Computed values

Compound, System, Method, Remark, "E_KS − E_CBM for the occupied H level, q = -1 [eV]"
H at an interstitial site in amorphous In-Al oxide (In:Al = 2:1 at. ratio), mean over sites, HISS, "a learned potential made the glass; leaves out levels buried in the valence band, so may be too shallow", -2.89
"H_i defect in amorphous Al-Sn-Zn oxide, cation ratio Al:Sn:Zn = 1:2:4", mean over sites, HISS, "a learned potential made the glass; leaves out levels buried in the valence band, so may be too shallow", -3.10
interstitial H in amorphous In-Sn oxide (In:Sn = 1:1), mean over sites, DD-PBE0, "a learned potential made the glass; leaves out levels buried in the valence band, so may be too shallow", -2.38